r2SCAN meta-GGA predicts that a vacancy of O next to interstitial H in monoclinic HfO2 (P21/c) (on the O site with 4 Hf neighbours at a mean 2.20 Å, net spin 1 μB at charge 0 and 0 μB at charge -1, in a metastable form at charge 0) (remark: one charge is never the lowest (negative U); such values missed their lab check) has a Franck–Condon relaxation energy in charge state 0 after a vertical transition from charge state -1 of 1.57 eV. r2SCAN meta-GGA predicts that an O atom (bonded to 2 Ga and 1 Zn; 3.07 Å from the defect) at an O vacancy with one H 2.1 Å away (charge -1; as H on metal; the missing O was bonded to 3 Ga; the metals nearest to the vacant site are Ga at 1.5 Å, Ga at 1.7 Å, Ga at 2.5 Å, Ga at 3.5 Å and Zn at 3.5 Å) in amorphous GaZnO_x (Ga/Zn = 5/1) (remark: not checked against measurements; a learned potential made the glass; metals trap two of the electrons; without the cell's charged background, about 0.2 eV higher per unit of positive charge; with the core hole its sign may differ) has an initial-state O 1s binding energy relative to the average for oxygen in the defect-free film of -0.38 eV and an O 1s binding energy shift without final-state effects, relative to the same atom in the absence of the defect of -0.27 eV.